Calculated properties

Q: What does r2SCAN with a full core hole give for an O atom (neighbours Ga at 1.85 Å (which has 4 O), Zn at 1.89 Å (3 O), Zn at 1.98 Å (4 O); 3.93 Å from the defect) at an O vacancy (charge +2; the missing O was bonded to 2 Ga and 1 Zn; nearest metals Zn at 1.8 Å, Ga at 2.2 Å, Ga at 2.3 Å, Zn at 2.9 Å and Zn at 3.4 Å) in InGaZnO4 in the amorphous state (remark: such values missed their lab check; a learned potential made the glass)?
A: The O K-edge absorption onset shift relative to the same atom without the defect is 0.48 eV and the O K-edge XAS centroid shift vs. the same atom in the defect-free structure is 0.26 eV.

Q: What does harmonic transition-state theory on r2SCAN+rVV10//rev-vdW-DF2 give for the surface reaction Al(acac)(ads) → Al(ads) + acac(ads) on Ru(10-11) (acac: acetylacetonate) (remark: the same calculation in rev-vdW-DF2 missed its lab check on barriers; the barrier may be too low, as DFT didn't follow the whole path)?
A: The log10 of the forward rate constant in s⁻¹ at 200 °C is -1.9, the log10 of the forward rate constant in s⁻¹ at 300 °C is 0.8, the log10 of the forward rate constant in s⁻¹ at 400 °C is 2.7 and the log10 of the backward rate constant in site⁻¹ s⁻¹ at 300 °C and unit coverages is 1.1.

Q: What does HSE06 give for Sb on Zr's site in ZrSiO4 in I41/amd (remark: a further charge may be stable; this method missed its lab check)?
A: The highest thermodynamically stable charge state is 1 e and the lower limit of the stable charge states is -1 e.

Q: What does ωB97X-D3(BJ) give for the TS of the addition channel leading to Mo(NH2)(OH)Cl4 in the gas-phase reaction of MoOCl4 with NH3 (on the singlet potential energy surface)?
A: The length of the breaking H–N bond is 1.51 Å, the Mayer bond order of the scissile hydrogen–nitrogen bond is 0.22, the Mo-N distance (forming bond) is 2.13 Å, the Mayer bond order between the bond-forming Mo and N atoms is 0.90, the H-O distance (forming bond) is 1.07 Å and the Mayer bond order between the bond-forming H and O atoms is 0.68.

Q: What does rev-vdW-DF2 give for the band of the rock of SiH2 bonded to two Si (the higher in wavenumber of 2 such; one mode per cell) at the reacting site before the step H* + H* → H2(g) (with both atoms from the first of two neighbouring top atoms that aren't dimerised (SiH-H and SiH-H); each site atom also has an outer H) on Si(001)-2x1 with a chemisorbed H layer (lateral cell size 2.4 nm²) (remark: not checked against measurements; less sure, as it couples to atoms that were held)?
A: The IR band intensity per simulation cell (electric field along the surface normal) is 0.1 km/mol.

Task: estimate the scalar-relativistic CCSD(T) result for an isolated pair of neutral Ne and Ni atoms (lowest electronic state found, head-on collision, by centre-of-mass energy) (remark: not checked against measurements; less sure, as one determinant describes the pair poorly).
Answer: classical turning point at 1 eV 1.841 Å

Q: What does HSE06 give for Br on O's site in HfO2 in P42/nmc (remark: this charge state isn't settled)?
A: The minimum Br–Hf interatomic distance in charge state -2 is 2.51 Å and the Br off-site displacement, q = -2 is 0.46 Å.

Q: What does transition-state theory on rev-vdW-DF2//r2SCAN+rVV10 (no better than guessing on published processes) give for the initial uptake of bis(ethylcyclopentadienyl)ruthenium after the inhibitor bis(dimethylamino)dimethylsilane (100 Pa; a full layer wherever it stays) on amorphous WO3 with 4.1 OH per nm² (a model of tungsten's native oxide) versus methylated amorphous SiO2 (a model of SiOCH), with 2.8 Si-CH3 and 1.4 OH per nm² (precursor partial pressure 10 Pa) (remark: this method missed its lab check on sticking probabilities; first steps on ideal surfaces, not a film's selectivity; one patch of a glass that a learned potential made; the slab may have a lower form; this approach missed its lab check on selectivity; uptake on SiOCH may be too high; uptake on oxidised W may be too low)?
A: The lg of the uptake rate on surface-oxidised W relative to that on SiOCH, at 150 °C is -25.2, the lg of the uptake rate on surface-oxidised W relative to that on SiOCH, at 250 °C is -21.4 and the lg of the uptake rate on surface-oxidised W relative to that on SiOCH, at 350 °C is -18.7.

Task: estimate the transition-state theory on rev-vdW-DF2//r2SCAN+rVV10 result for the reaction HfCp(NMe2)3 → Hf(C5H5)(NMe2)2* + NMe2* (HfCp(NMe2)3 = (cyclopentadienyl)tris(dimethylamido)hafnium) at a full inhibitor layer of bis(dimethylamino)dimethylsilane (bound by SiMe2(NMe2)2 → SiC4H12N* + C2H6N*; 1.3 per nm²) on bare (110) face of tungsten (at a gas pressure of 10 Pa, in a 1.48 nm² simulation cell) (remark: not checked against measurements; an unconfirmed saddle; the inhibitors move aside, over an unknown barrier; the product can fall back, so it assumes a further step that takes 1 s; with estimated vibrations).
Answer: log10(net TOF / s⁻¹) at 150 °C, without competing reactions -34.9, log10(net TOF / s⁻¹) at 250 °C, without competing reactions -31.9 and log10(net TOF / s⁻¹) at 350 °C, without competing reactions -30.0

Q: What does HSE06 give for a Cl_O center in monoclinic zirconia (charge +2, spin 1/2, on the O site with 3 Zr at a mean 2.09 Å, about C1 symmetry, nucleus: Zr with 6 O at 2.02 to 2.33 Å and 1 Cl at 2.45 Å, 2.33 Å from the atom with the most spin) (remark: this charge is never the stable one; the isotropic part is numerically unsure by about 3 MHz; the isotropic part lacks core polarization)?
A: The isotropic ⁹¹Zr HFCC is 6.59 MHz.

Task: estimate the HSE06 result for W on Hf's site in HfZrO4 in Pc (net spin 0 μB at charge +2 and 1 μB at charge +1) (remark: the host also self-traps holes; such barriers missed their lab check, and real ones can be far lower).
Answer: classical h⁺ capture barrier (CCD curve crossing, q_initial = +1) 1.33 eV and Marcus barrier for hole capture in charge state +1 1.14 eV

Q: What does rev-vdW-DF2//r2SCAN+rVV10 give for the etch step (*O)2SiF2 + CF2(g) → (*O)SiF2-CF2-*O (CF2 inserting into the Si-O back bond; once the site has reacted with 1 HF) on F/α-cristobalite SiO2(101) at a coverage of 4.9 nm⁻² (periodic slab with a lateral area of 1.63 nm²) (remark: not checked against measurements)?
A: The E_ads of the reactant (negative if bound) is -0.19 eV, the reaction energy from separated reactants to product is -0.80 eV and the product energy relative to the separated reactants at the best site found is -0.86 eV.